Simulation summary

HfCoZn (Cmcm) by r²SCAN => enthalpy of formation -0.31 eV/atom
Ni2In3 (P-3m1), (11-20) face, no spin by r²SCAN => surface energy per unit area 1.08 J/m^2
Cs12Pb11MgBr24Cl12 (C2/m) by HSEsol => enthalpy of formation -1.50 eV/atom
Cu2CdSiTe2Se2 (Fmm2) by HSE06 => calculated energy gap 1.18 eV
LiIr4Al3 (I4/mmm), (001) face by r²SCAN (remark: on the LiAl side of (001), with the saddle 0.20 eV below the gas) => kinetic barrier to dissociative adsorption of H2O gas with the r2SCAN meta-GGA 0.00 eV
Mo2PtAs (C2/m), (110) face by r²SCAN => r2SCAN-calculated oxygen adsorption energy ΔE_O -1.25 eV
YFe3Al2 (Cmmm), (010) face by r²SCAN => surface energy per unit area 1.87 J/m^2
CsScO2 (Fd-3m), (100) face by r²SCAN (remark: perhaps lowered by a distortion) => surface energy per unit area 0.76 J/m^2
KAuCd2 (Cmcm) by r²SCAN => ρ 7.34 g/cm3, formation energy ΔE_cp relative to the most competing phases 8 meV/atom, E_coh per atom 1.85 eV/atom, D(E_F) 0.30 per eV per atom
In2AlN3 (Cmc2_1) by HSE06 => calculated smallest direct band-gap energy E_g,dir 2.06 eV
GePN3 (Cc) by r²SCAN => self-trapping energy for holes 0.33 eV, ε_STH − ε_VBM 1.21 eV
LiNO2·H2O (P2_1/c), scheme: MBD-FI, parts: layers by HSE06+TS (on r²SCAN+D4's structures) (remark: unreliable with an alkali metal) => HSE06 exfoliation energy E_exf with TS dispersion correction 50.2 meV Å⁻²
Sc4BiS2 (Cmcm), (131) face by r²SCAN+rVV10 => surface energy per unit area 1.08 J/m^2
TlSe-type In0.5Ga0.5Se, (100) face by RPBE (remark: perhaps lowered by a distortion) => surface energy per unit area 0.05 J/m^2
LaIr2O6 (P-31m), (0001) face by r²SCAN (remark: may be polar) => surface energy per unit area 1.09 J/m^2
CoNiB (Fmmm) by r²SCAN => total magnetic moment per atom 0.00 μ_B/atom